Calculated properties

With r²SCAN+D4, we obtain for Ag substituting for Si (site 2 of 3) in SiO2 (C2/m) (1 in 12) a total spin moment ms of the cell of 1 μ_B and a max. atomic spin moment ms of 0.322 μ_B.

Calculations on the neutral point defect V_{Zn} in orthorhombic RbAgZnS₂ (Cmme) (supercell of 40 atoms) with DFT (r2SCAN) (remark: doubtful: the moment doesn't fit the electron count, so bands are partly filled on this k-mesh) yield a total spin moment ms of the cell of 1 μ_B and a max. atomic spin moment ms of 0.077 μ_B.

Calculations on the neutral point defect Hᵢ in tetragonal LiO (P4₂/mnm) (supercell of 32 atoms) with TASK (remark: doubtful) yield a total spin moment ms of the cell of 0.134 μ_B and a max. atomic spin moment ms of 0.180 μ_B.

Calculations on Mo substituting for Sr in tetragonal SrHfO3 (I4/mcm) (1 in 8) with DFT (PBEsol) yield a total spin moment ms of the cell of 4 μ_B and a max. atomic spin moment ms of 2.536 μ_B.

Calculations on the neutral point defect V_{In} in trigonal InGa₃N₂As₂ (P3m1) (supercell of 32 atoms) with DFT (PBEsol) (remark: doubtful) yield a total spin moment ms of the cell of 0.398 μ_B and a max. atomic spin moment ms of 0.083 μ_B.

Calculations on the point defect Sr_{Ba} in orthorhombic BaPdNiO₄ (Imma) (1/4 substitution) with WC yield a total spin moment ms of the cell of 7.988 μ_B and a max. atomic spin moment ms of 1.467 μ_B.

With r²SCAN+D3(BJ), we obtain for a neutral Sc vacancy (site 3 of 3) in Mg2Sc3GaO8 (Cm) (28-atom cell) a total spin moment ms of the cell of 3 μ_B and a max. atomic spin moment ms of 0.670 μ_B.

Calculations on Fe substituting for Mo (site 1 of 2) in Mo2SnS6 (P3m1) (1 in 8) with vdW-DF2 (remark: doubtful: the moment doesn't fit the electron count, so bands are partly filled on this k-mesh) yield a total spin moment ms of the cell of 1.239 μ_B and a max. atomic spin moment ms of 1.151 μ_B.

With TM, we obtain for the point defect Ga_{Cd} in stannite Cu₂CdSiTe₄ (1/4 substitution) (remark: doubtful) a total spin moment ms of the cell of 0.251 μ_B and a max. atomic spin moment ms of 0.041 μ_B.

With r²SCAN+D3(BJ), we obtain for the point defect C_{N} in orthorhombic MgHN (Ama2) (1/16 substitution) a total spin moment ms of the cell of 1 μ_B and a max. atomic spin moment ms of 0.176 μ_B.

Calculations on the point defect S_{N} in rhombohedral Lu₂C₃N₆ (R32) (1/24 substitution) with DFT (PBEsol) yield a total spin moment ms of the cell of 1 μ_B and a max. atomic spin moment ms of 0.142 μ_B.

Calculations on Bi substituting for Cd (site 3 of 3) in MgCd5Te6 (P2) (1 in 10) with DFT (LDA) (remark: doubtful) yield a total spin moment ms of the cell of 0.004 μ_B and a max. atomic spin moment ms of 0.000 μ_B.

With DFT (PBEsol), we obtain for the point defect Sc_{Mg} in cubic MgNbOsGa (F-43m) (1/8 substitution) (remark: doubtful) a total spin moment ms of the cell of 0.483 μ_B and a max. atomic spin moment ms of 0.121 μ_B.

Calculations on Nb substituting for Si in Si2CN4 (Pc) (1 in 8) with DFT (r2SCAN) yield a total spin moment ms of the cell of 1 μ_B.

With DFT (r2SCAN), we obtain for the point defect Zn_{Zr} in Ruddlesden-Popper Ba₂ZrO₄ (1/5 substitution) a total spin moment ms of the cell of 2 μ_B and a max. atomic spin moment ms of 0.409 μ_B.

With DFT (PBEsol), we obtain for the point defect Sn_{As} in monoclinic Sr₃As₂ (C2/m) (1/14 substitution) (remark: doubtful: the cell isn't fully relaxed) a total spin moment ms of the cell of 0.749 μ_B and a max. atomic spin moment ms of 0.097 μ_B.

Calculations on the neutral point defect Feᵢ in orthorhombic FeCl₄ (Cmmm) (supercell of 30 atoms) with DFT (r2SCAN) (remark: doubtful: the moment doesn't fit the electron count, so bands are partly filled on this k-mesh) yield a total spin moment ms of the cell of 4.845 μ_B and a max. atomic spin moment ms of 3.978 μ_B.

Calculations on Se substituting for P (site 2 of 2) in Sr8AuP5 (I-4) (1 in 10) with r²SCAN+D4 yield a total spin moment ms of the cell of 1 μ_B and a max. atomic spin moment ms of 0.127 μ_B.

Calculations on Se substituting for O (site 1 of 2) in Ni2InTaO6 (R3) (1 in 24) with MS-PBEl yield a total spin moment ms of the cell of 0.000 μ_B and a max. atomic spin moment ms of 1.624 μ_B.

Calculations on the neutral point defect V_{Al} (site 3 of 3) in rhombohedral Al₇NAs₆ (R3) (supercell of 42 atoms) with hybrid DFT (HSE06) (remark: doubtful) yield a total spin moment ms of the cell of 2.999 μ_B.

With DFT (r2SCAN), we obtain for the point defect Mo_{Ge} (6-fold site) in tetragonal Ge₃N₄ (I4₁/amd) (1/12 substitution) a total spin moment ms of the cell of 2 μ_B.

Calculations on the neutral point defect V_{N} (site 1 of 2) in trigonal Al₂NP (P3m1) (supercell of 32 atoms) with r²SCAN+D3(BJ) (remark: doubtful) yield a total spin moment ms of the cell of 0.998 μ_B.

Calculations on the point defect Cu_{S} (site 1 of 3) in monoclinic ZrS₃ (P2₁/m) (1/24 substitution) with DFT (LDA) (remark: doubtful) yield a total spin moment ms of the cell of 0.021 μ_B and a max. atomic spin moment ms of 0.003 μ_B.

With r²SCAN+D3(BJ)-ATM, we obtain for the point defect Cu_{Mg} in wolframite-type MgWO₄ (P2/c) (1/4 substitution) a total spin moment ms of the cell of 1 μ_B and a max. atomic spin moment ms of 0.723 μ_B.